fully CH$_3$-functionalized Si(111), one CH$_3$ per top-layer atom, O atom (bonded to 2 Si of the surface) of reacted H2O2 (split into H2O (with no bond to the surface) and O (on Si)), coverage = 0.87/nm2
functional: PBEsol ΔSCF on r²SCAN+rVV10 geometries
remark: other products may be lower
core-level O 1s binding energy (from the vacuum level of the adsorbate-free surface, calibrated to one measured line): 534.90 eV

monoclinic HfO2 (space group P21/c), Si on Hf's site, charge +1, spin 1/2, about C1 symmetry, nucleus: Si with 5 O at 1.71 to 1.88 Å, part of the defect, 2.76 Å from the atom with the most spin
functional: PBEsol on HSE06 geometries
net spin on the atom (in its Voronoi cell): -0.005 electrons

an N dangling bond (backed by three Ga) near the interface of Si3N4 on the polar faces of GaN, 0.9 Å into the GaN from interface 2, the N face, (000-1), of GaN against Si3N4, total charge 0, reaction: N-H + H′2 → N-H′ + HH′
functional: r²SCAN + harmonic transition-state theory
remark: one path at one site in one model; only H's modes are counted; no tunnelling; not checked against measurements
kinetic isotope effect on the forward rate, hydrogen over deuterium (at 125 °C): 3.5
kinetic isotope effect on the forward rate, hydrogen over deuterium (at 400 °C): 2.7
kinetic isotope effect on the reverse rate, hydrogen over deuterium (at 125 °C): 4.0
kinetic isotope effect on the reverse rate, hydrogen over deuterium (at 400 °C): 2.9

Al-terminated θ-CuAl2(110) / CsCl-type IrAl(110) junction, lower crystal first, 5:8 ratio of surface cells, max. strain 0.1%, 22° between close-packed directions of adjacent crystals
functional: PBEsol
remark: the same calculation in r2SCAN missed its lab check; an idealized interface; a lower structure may exist
work of adhesion (between the lower CuAl2 and the upper IrAl): 2.76 J/m²

m-ZrO$_2$, nitrogen–hydrogen complex (N$_\text{O}$–H$_\text{i}$), charge +1, spin 1/2, on the O site with 3 Zr at a mean 2.09 Å, about C1 symmetry, nucleus: O with 3 Zr at 2.06 to 2.16 Å, 2.64 Å from the atom with the most spin
functional: r²SCAN on HSE06 geometries
remark: this charge is never the stable one; in a test radical the isotropic part was over 25% off the all-electron value
isotropic ¹⁷O hyperfine coupling a: -25.4 MHz
axial ¹⁷O hyperfine coupling b (A∥ = a + 2b): -15.1 MHz

gaseous Si(SiCl3), name: (trichlorosilyl)silicon
functional: ωB97M-V without VV10//ωB97X-D3(BJ)
remark: not checked against measurements
mean static electronic polarizability: 15.5 Å³

Cl on O's site in amorphous In-Ga-Zn oxide (In:Ga:Zn = 2:1:1), Fermi level at the conduction band minimum, against ½Cl2 and ½O2
functional: r2SCAN
remark: a learned potential made the glass; not checked against measurements; some of its traps are shallow in r2SCAN, and may ionise in a larger cell
standard deviation over sites of the formation energy (charge -1): 0.57 eV

gas-phase dissociative electron attachment e⁻ + GeMe3(SiH3) → GeMe3 + SiH3⁻
functional: r²SCAN-D4//ωB97X-D3(BJ)
remark: not checked against measurements
thermochemical threshold energy at 0 K: 1.69 eV

[TaOF(OH)$_4$]²⁻(aq), octahedral coordination, spin singlet
functional: B3LYP-D4/C-PCM with 12 explicit outer waters
mean bond length from Ta to F: 2.114 Å
mean bond length from Ta to oxo: 1.814 Å
mean bond length from Ta to hydroxide: 2.036 Å
number of hydrogen bonds donated to the outer waters: 1
number of hydrogen bonds accepted from the outer waters: 9

zinc-blende GaP (space group F-43m), interstitial H, in its lowest form at each charge
functional: DD-r²SCAN
remark: not checked against measurements
relaxation volume (charge +1, Fermi level at the valence band top): 11.5 Å³
relaxation volume (charge +1, Fermi level at the conduction band bottom): 8.6 Å³
slope of the formation energy with tensile biaxial strain in the (001) plane (charge +1, Fermi level at the valence band top): -74 meV/%
slope of the formation energy with tensile strain under uniaxial stress along [110] (charge +1, Fermi level at the valence band top, minimum over orientations): -53 meV/%
slope of the formation energy with tensile strain under uniaxial stress along [110] (charge +1, Fermi level at the valence band top, maximum over orientations): -20 meV/%

CH3CHCH2 adsorbed on Si-terminated NbSi2(10-12)
functional: optB88-vdW//rev-vdW-DF2
remark: the same calculation in rev-vdW-DF2 missed its lab check on binding energies
harmonic free energy of adsorption at 10 Pa (200 °C): 0.30 eV
harmonic free energy of adsorption at 10 Pa (300 °C): 0.58 eV
harmonic free energy of adsorption at 10 Pa (400 °C): 0.85 eV

α-cristobalite SiO2(101) with 4.9 single silanols per nm², band of the rock of CH3 bonded to N (the 2nd highest in wavenumber of 4 such; one mode per cell) at the reacting site after the step O-H* + SiMe2(NMe2)2 → O-SiMe2(NMe2)* + HNMe2, 1.6 nm² cell
functional: PBEsol
remark: not checked against measurements; the product may have lower forms
infrared intensity (per cell, field normal to the surface): 0.5 km/mol

interstitial H in the Cu(110) subsurface, 1.8 × 10¹⁴ H atoms/cm², most stable position in the 2.15–4.3 Å depth range
functional: rev-vdW-DF2
remark: this method missed its lab check on pure metals
absorption energy (H taken from gaseous ½ H2, negative if exothermic): 0.52 eV
energy relative to H on the surface: 0.60 eV

diamond-cubic Ge, calcium on a lattice site, 1×10²⁰ cm⁻³ defects in the -2 charge state, Ca displaced on relaxation into an interstitial–vacancy-like pair, without phonon–carrier scattering
functional: PBEsol (partly with r²SCAN force constants) + T-matrix and Boltzmann transport
remark: the same calculation in r2SCAN missed its lab check on dopants that give free carriers; from a small supercell, whose images affect the defect strongly; the host's gap nearly or wholly closes in this functional; rough, as an atom is too loosely held to be harmonic; sensitive to a small gap between the defect's levels
reduction of the lattice thermal conductivity at 300 K: 62 %
added thermal resistivity at 300 K: 33 m K/kW

aqueous C4H4O4²⁻, singlet; ligand, in any protonation state: succinate
functional: B3LYP-D4/C-PCM with no outer waters
highest harmonic wavenumber: 3102 cm-1

NH$_2$/TaSi$_2$(10$\bar{1}$2) adlayer system with Si termination, surface cell area 1.53 nm²
functional: rev-vdW-DF2
remark: the surface itself rearranges
work function (5.9 per nm²): 2.67 eV
mean Bader charge per adsorbate (5.9 per nm²): -0.75 e
work function (7.9 per nm²): 2.37 eV
mean Bader charge per adsorbate (7.9 per nm²): -0.77 e
work function (9.8 per nm²): 2.39 eV
mean Bader charge per adsorbate (9.8 per nm²): -0.76 e